Simulation summary

rhombohedral ZrLa₂SrO₆ (R3, rhombohedral) was studied in r2SCAN+D3(BJ)-ATM, where its calculated maximum gap around the Fermi energy equals 4.718 eV and its calculated gap between the highest occupied and lowest unoccupied levels equals 4.718 eV.

Within DFT (LDA), the (11-20) surface of BaIr (R-3m) (8.7 Å film) (remark: doubtful) is found to have a vacuum work function of 1.91 eV.

Within r2SCAN+rVV10, an I-for-Te substitution (site 2 of 5) in trigonal Pt₄S₃Te₅ (P3m1, trigonal) (site fraction 1/20) is found to have a density of states within about 0.4 eV of the Fermi energy of 0.333 states/eV per atom.

Ti4MoIr5 (P4/mmm) was studied in DFT-PBEsol, where its density of states within about 0.2 eV of the Fermi energy equals 0.950 states/eV per atom.

orthorhombic Bi₂NbCaO₈(100) surface (Cmmm, orthorhombic) (10.4 Å thin film) was studied in hybrid DFT (HSE06), where its density of states within about 0.2 eV of the Fermi energy equals 0.081 states/eV per atom.

Within DFT-PBEsol, a neutral missing Mn atom (8-fold site) in trigonal FeMnSi (P3m1, trigonal) (36-atom supercell) (remark: not the ground state; doubtful: the moment doesn't fit the electron count, so bands are partly filled on this k-mesh) is found to have a total magnetic moment per cell of 12.05 Bohr magnetons and a maximum local spin moment of 2.208 Bohr magnetons.

An In-for-Cu substitution (site 1 of 2) in luzonite Cu₃AsS₄ (site fraction 1/12) was studied in PET-MAD-S 1.6 (machine-learned potential), where its substitutional energy equals -0.03 eV.

Within DFT (r2SCAN), tetragonal ZnAuNi₂(100) surface (I4̄m2, tetragonal) (3.7 Å thin film) is found to have a vacuum work function of 4.68 eV.

Within r2SCAN+SOC, the (10-10) surface of ZrOsAs (P-62m) (22.7 Å film) is found to have a vacuum work function of 3.77 eV.

The (010) surface of Sr4Ca3Au2 (C2/m) (6.2 Å film) was studied in HISS, where its vacuum work function equals 2.69 eV.

Within DFT-PBEsol, monoclinic Ni₂CoRu₃(010) surface (Cm, monoclinic) (7.8 Å thin film) is found to have a net spin moment of 0.26 Bohr magnetons per atom.

Within hybrid DFT (HSE06), rhombohedral Al₄AgCu₃O₈ (R3̄m, rhombohedral) is found to have an average volume per atom of 10.2 Å³ per atom.

Within HSE12s, rhombohedral AlPdMgBa(112̄0) surface (R3m, rhombohedral) (8.9 Å thin film) is found to have a density of states within about 0.2 eV of the Fermi energy of 0.680 states/eV per atom.

Within hybrid DFT (HSE06), monoclinic NbScSr₂O₆(010) surface (P2₁/c, monoclinic) (11.4 Å thin film) is found to have a mean nearest-neighbor separation of 2.044 Å, a slab thickness d between the centres of the outermost atoms of 10.47 Å and a minimum interatomic distance of 1.830 Å.

The (100) surface of monoclinic cesium tetrafluoroantimonate(III) (CsSbF₄) (C2, monoclinic) (3.8 Å thin film) was studied in hybrid DFT (HSE06), where its γ_surf equals 0.09 J m⁻².

Within MACE-MPA-0+D3(BJ) (machine-learned potential), a sheet of InGeTe3 (R-3) (2 layers) is found to have a cleavage energy of 0.44 J m⁻².

Within DFT (LDA), monoclinic AlCo₃Si₅ (C2/c, monoclinic) (remark: doubtful: it includes the strain energy of another functional's geometry) is found to have an E_f of -0.49 eV/atom.

Within DFT (r2SCAN), a Hg-for-Al substitution in orthorhombic AlAgSSe (I2₁2₁2₁, orthorhombic) (site fraction 1/8) (remark: doubtful: the moment doesn't fit the electron count, so bands are partly filled on this k-mesh) is found to have a total magnetic moment per cell of 0.854 Bohr magnetons and a maximum local spin moment of 0.102 Bohr magnetons.

Within DFT-PBEsol, the (110) surface of Sc4TiO4Se4 (C2/m) (10.1 Å film) is found to have an electron affinity of 4.96 eV.

A Cr-for-Al substitution in hexagonal aluminum diboride (AlB₂) (P6/mmm, hexagonal) (x_Cr = 6.25%) was studied in DFT (r2SCAN), where its density of states within about 0.4 eV of the Fermi energy equals 0.123 states/eV per atom.

alpha-rubidium telluride(001) surface (Pnma, orthorhombic) (10.9 Å thin film) was studied in DFT (r2SCAN), where its VBM depth below vacuum equals 3.24 eV. When Rb2Te (phase not stated) is measured, the ionisation energy is 3.7 eV (photoemission threshold).

orthorhombic WLa₂N₄(001) surface (Fddd, orthorhombic) (6.6 Å thin film) was studied in DFT (r2SCAN), where its calculated direct gap E_g,dir equals 1.698 eV.

Within hybrid DFT (HSE06), tetragonal Al₄CuNi₂Pt(110) surface (P4mm, tetragonal) (6.2 Å thin film) is found to have a calculated E_gap of 0.00 eV.

Within rev-vdW-DF2, tetragonal Nb₃Te₂ (I4/mmm, tetragonal) is found to have a density of states within about 0.2 eV of the Fermi energy of 0.501 states/eV per atom.

A Si-for-Sn substitution (next to 3 Au and 1 Sb) in orthorhombic Sn₂Au₂Sb (Cmc2₁, orthorhombic) (site fraction 1/12) was studied in DFT (LDA), where its density of states within about 0.4 eV of the Fermi energy equals 0.401 states/eV per atom.

Within PBEsol+D3(BJ), a sheet of MgI2 (P3m1) (2 layers) is found to have a VBM depth below vacuum of 6.58 eV.

A Mo-for-Zr substitution (next to 3 N) in rhombohedral Zr₃CN (R3m, rhombohedral) (site fraction 1/21) was studied in DFT-PBEsol, where its substitutional energy equals 1.75 eV.

A (11-20) film of TiAgIn (about 9 Å thick) was studied in DFT (r2SCAN), where its vacuum work function equals 4.49 eV.

The (110) surface of ScHfCuGa (F-43m) (4.6 Å film) was studied in DFT (r2SCAN) (remark: doubtful), where its density of states within about 0.2 eV of the Fermi energy equals 0.649 states/eV per atom and its maximum local spin moment equals 0.356 Bohr magnetons.

tetragonal Fe₇Mn(100) surface (I4/mmm, tetragonal) (7.9 Å thin film) was studied in DFT (r2SCAN), where its density of states within about 0.2 eV of the Fermi energy equals 0.790 states/eV per atom, its spin polarization near the Fermi level equals -61.87 % and its maximum local spin moment equals 4.126 Bohr magnetons.

Within DFT (r2SCAN), a neutral native Mo interstitial in tetragonal Mo₂SrSi₂C (P4/mmm, tetragonal) (24-atom supercell) is found to have a density of states within about 0.4 eV of the Fermi energy of 0.450 states/eV per atom.

An Au-for-Nb substitution in A15 niobium-germanium (Pm3̄n, cubic) (site fraction 1/24) was studied in r2SCAN+rVV10, where its density of states within about 0.4 eV of the Fermi energy equals 0.814 states/eV per atom.